Q: What does HSE06+D3 give for a sheet of PdP2S6 [C2] (1 layer)?
A: The ionization energy is 6.77 eV.

Task: estimate the r²SCAN result for the Y$_{3}$PSb$_{2}$ (100) surface [#139] (4.2 Å film).
Answer: ionization energy 4.25 eV

Task: estimate the HSEsol result for the LiAuP$_{2}$ (010) surface [#12] (4.8 Å film).
Answer: ionization energy 5.00 eV

Q: What does DFT-LDA give for the In$_{2}$Ga$_{3}$AsSb$_{4}$ (11$\bar{2}$0) surface [#160] (6.6 Å film)?
A: The ionization energy is 4.82 eV.

Task: estimate the GGA-PBEsol result for the BaN$_{3}$Cl (010) surface [#11] (4.4 Å film).
Answer: ionization energy 6.39 eV

Q: What does HSE06+D3 give for a freestanding sheet of TiS$_{2}$I$_{2}$ [#2] (1 layer)?
A: The ionization energy is 6.38 eV.

Q: What does BEEF-vdW give for the BaSbAsO$_{6}$ (11$\bar{2}$0) surface [#149] (10.3 Å film)?
A: The ionization energy is 7.22 eV.

Task: estimate the rVV10 result for a freestanding sheet of In$_{2}$TeSe [#8] (4 layers) (remark: doubtful).
Answer: ionization energy 5.35 eV

Task: estimate the sX-LDA result for the (100) surface of AgCuAl2S4 [I-42m] (13.3 Å film).
Answer: ionization energy 6.68 eV

Q: What does r²SCAN give for the Al$_{2}$GaP$_{2}$As (010) surface [#44] (7.8 Å film)?
A: The ionization energy is 5.70 eV.

Q: What does HSE give for the K$_{2}$CdO$_{2}$ (010) surface [#60] (6.1 Å film) (remark: doubtful: the cells may differ in a second way, such as a distortion that only some of them made, so their differences needn't come from the stated change)?
A: The ionization energy is 3.24 eV.

Q: What does PBEsol+D3 give for the MgBe$_{2}$N$_{2}$ (10$\bar{1}$1) surface [#164] (6.8 Å film)?
A: The ionization energy is 4.31 eV.

Task: estimate the DFT-LDA result for the (100) surface of SiGe [Pmma] (7.8 Å film, hydrogen-capped).
Answer: ionization energy 4.63 eV

Q: What does GGA-PBEsol give for a freestanding sheet of GeP [#160] (2 layers) (remark: doubtful)?
A: The ionization energy is 5.25 eV.

Q: What does r²SCAN give for the alpha-Na$_{2}$UO$_{4}$ (100) surface (11.4 Å film)?
A: The ionization energy is 5.97 eV.

Task: estimate the PBEsol+D3(BJ) result for the (100) surface of MgLa2SiO6 [I4/m] (5.4 Å film).
Answer: ionization energy 5.53 eV

Q: What does HSE12 give for the BaAgInP$_{2}$ (100) surface [#12] (12.9 Å film)?
A: The ionization energy is 3.96 eV.

Task: estimate the rev-vdW-DF2 result for the IrPTe (001) surface [#61] (18.3 Å film).
Answer: ionization energy 5.10 eV

Task: estimate the HSE result for the Ba$_{2}$HgO$_{2}$Br$_{2}$ (010) surface [#12] (4.2 Å film).
Answer: ionization energy 6.91 eV

Q: What does HSE give for the (11-20) surface of SrPtO3 [R-3] (11.1 Å film)?
A: The ionization energy is 5.50 eV.

Q: What does GGA-PBEsol give for the (100) surface of Na2CdSnS4 [I-4] (9.7 Å film)?
A: The ionization energy is 5.68 eV.

Q: What does DFT-LDA give for a freestanding sheet of Cu$_{2}$ZrS$_{3}$ [#11] (1 layer)?
A: The ionization energy is 5.56 eV.

Q: What does DFT-LDA give for the K$_{2}$HgTe$_{2}$ (010) surface [#12] (14.1 Å film)?
A: The ionization energy is 4.92 eV.

Q: What does optB86b-vdW give for a sheet of P2WO8 [P-3m1] (1 layer)?
A: The ionization energy is 9.80 eV.